DFT results

Calculations on Hf3TiC4 in Pm-3m with MS-PBEl yield an atomic volume of 11.9 Å³ per atom.
With DFT-PBEsol, we obtain for Ga5As4Sb in R3m, #160 an atomic volume of 23.8 Å³ per atom.